When FeNiB2 [I-4m2, No. 119] (biaxially strained by -1.5% in the (110) plane) is calculated with DFT (PBEsol), the length of lattice vector a is 2.921 angstrom, the length of lattice vector c is 14.34 angstrom, the volumetric mass density is 7.396 g cm⁻³, the mean nearest-neighbour distance is 1.917 angstrom, the minimum distance from B to its nearest neighbors is 1.789 angstrom and the largest B–ligand distance in the first coordination shell is 1.789 angstrom.
When SnSiO4 [P2_1, No. 4] (under an applied pressure of 4.5 GPa) is calculated with DFT (PBE), the length of lattice vector a is 4.915 angstrom, the unit-cell parameter b is 4.221 angstrom, the length of lattice vector c is 7.711 angstrom, the volumetric mass density is 4.377 g cm⁻³, the mean nearest-neighbour distance is 1.750 angstrom and the minimum distance from Si to its nearest neighbors is 1.623 angstrom.
We ran PBE+D3(BJ) on Hf2SnPtS8 [P2/m, No. 10] (uniaxially strained by -1.6% along [100]) and found that its length of lattice vector a is 6.134 angstrom, its unit-cell parameter b is 3.617 angstrom, its length of lattice vector c is 11.25 angstrom, its volumetric mass density is 6.167 g cm⁻³, its mean nearest-neighbour distance is 2.471 angstrom and its minimum distance from Hf to its nearest neighbors is 2.514 angstrom.
When Pb2SSe [Pmm2, No. 25] is calculated with DFT (PBEsol), the length of lattice vector a is 4.245 angstrom, the unit-cell parameter b is 5.999 angstrom, the length of lattice vector c is 4.244 angstrom, the volumetric mass density is 8.072 g cm⁻³, the mean nearest-neighbour distance is 2.993 angstrom and the shortest interatomic distance involving Pb is 2.986 angstrom.
When CdZn3Te4 [P-4m2, No. 115] is calculated with DFT (PBEsol), the length of lattice vector a is 4.358 angstrom, the length of lattice vector c is 12.40 angstrom, the volumetric mass density is 5.775 g cm⁻³ and the mean nearest-neighbour distance is 2.655 angstrom.
When YScAl2O6 [I-42m] is calculated with DFT (PBEsol), the length of lattice vector a is 5.142 angstrom, the length of lattice vector c is 7.297 angstrom, the volumetric mass density is 4.885 g cm⁻³ and the mean nearest-neighbour distance is 1.935 angstrom.
We ran PBE+D3(BJ) on NiO2 [R-3m, No. 166] (biaxially strained by -1.2% in the (0001) plane) and found that its length of lattice vector a is 2.781 angstrom, its length of lattice vector c is 14.41 angstrom, its volumetric mass density is 4.680 g cm⁻³, its mean nearest-neighbour distance is 1.871 angstrom, its minimum distance from O to its nearest neighbors is 1.871 angstrom and its largest O–ligand distance in the first coordination shell is 1.871 angstrom.
We ran DFT (PBEsol) on BaSrTi2O6 [R3m, No. 160] (biaxially strained by +1% in the (0001) plane) and found that its length of lattice vector a is 5.629 angstrom, its length of lattice vector c is 13.62 angstrom, its volumetric mass density is 5.553 g cm⁻³, its mean nearest-neighbour distance is 2.061 angstrom, its minimum distance from Sr to its nearest neighbors is 2.695 angstrom and its largest Sr–ligand distance in the first coordination shell is 2.891 angstrom.
When PbGe7 [P3m1, No. 156] (uniaxially strained by +3.6% along [1-100]) is calculated with DFT (PBE), the length of lattice vector a is 4.271 angstrom, the length of lattice vector c is 13.80 angstrom, the volumetric mass density is 5.575 g cm⁻³, the mean nearest-neighbour distance is 2.541 angstrom, the minimum distance from Pb to its nearest neighbors is 2.696 angstrom and the largest Pb–ligand distance in the first coordination shell is 2.766 angstrom.
When GaAl2As3 [P3m1, No. 156] is calculated with r2SCAN meta-GGA, the length of lattice vector a is 4.013 angstrom, the length of lattice vector c is 9.825 angstrom, the volumetric mass density is 4.222 g cm⁻³, the mean nearest-neighbour distance is 2.456 angstrom, the minimum distance from As to its nearest neighbors is 2.455 angstrom and the largest As–ligand distance in the first coordination shell is 2.462 angstrom.
We ran DFT (PBEsol) on Sn9Si7 [Cmm2, No. 35] and found that its length of lattice vector a is 8.540 angstrom, its unit-cell parameter b is 8.542 angstrom, its length of lattice vector c is 12.13 angstrom, its volumetric mass density is 4.749 g cm⁻³, its mean nearest-neighbour distance is 2.561 angstrom and its minimum distance from Sn to its nearest neighbors is 2.581 angstrom.
When SnGeO4 [Cmmm, No. 65] (uniaxially strained by +3% along [100]) is calculated with DFT (PBEsol), the length of lattice vector a is 6.644 angstrom, the unit-cell parameter b is 6.586 angstrom, the length of lattice vector c is 3.020 angstrom, the volumetric mass density is 6.416 g cm⁻³, the mean nearest-neighbour distance is 1.953 angstrom and the minimum distance from Ge to its nearest neighbors is 1.929 angstrom.